{"formula": "Ga₆PtRuBa₂", "sg": "R3̄m", "xc": "DFT (r2SCAN)", "theoretical band-gap energy (incl. SOC) [eV]": 0.00}
{"formula": "SnHfCuS₃", "sg": "Pmma", "xc": "r2SCAN+rVV10", "theoretical band-gap energy (incl. SOC) [eV]": 0.00}
{"formula": "Cs4PbGe3Cl12", "sg": "Im-3m", "xc": "hybrid DFT (HSE06)", "theoretical band-gap energy (incl. SOC) [eV]": 1.11}
{"formula": "Zn₂Au₃Ba₂", "sg": "Cmcm", "xc": "DFT (r2SCAN)", "theoretical band-gap energy (incl. SOC) [eV]": 0.00}
{"formula": "Bi₂NiSr", "sg": "P4/nmm", "xc": "r2SCAN+rVV10", "theoretical band-gap energy (incl. SOC) [eV]": 0.00}
{"formula": "PtPd₂Ca₂", "sg": "Immm", "xc": "DFT (r2SCAN)", "theoretical band-gap energy (incl. SOC) [eV]": 0.00}
{"formula": "In₄Au₂YCa", "sg": "Amm2", "xc": "DFT (r2SCAN)", "theoretical band-gap energy (incl. SOC) [eV]": 0.00}
{"formula": "Al₄Au₄Ba", "sg": "P4₂/nmc", "xc": "DFT (r2SCAN)", "theoretical band-gap energy (incl. SOC) [eV]": 0.00}
{"formula": "TcHg₂F₅", "sg": "C2/m", "xc": "r2SCAN+rVV10", "theoretical band-gap energy (incl. SOC) [eV]": 0.00}
{"formula": "SnY₆Se₅", "sg": "C2/m", "xc": "hybrid DFT (HSE06)", "theoretical band-gap energy (incl. SOC) [eV]": 0.00}
{"formula": "Ni₃FeSn₂P₆O₂₄", "sg": "R3", "xc": "r2SCAN+U", "theoretical band-gap energy (incl. SOC) [eV]": 0.00}
{"formula": "GaAuSc₂", "sg": "P4/mmm", "xc": "DFT (r2SCAN)", "theoretical band-gap energy (incl. SOC) [eV]": 0.00}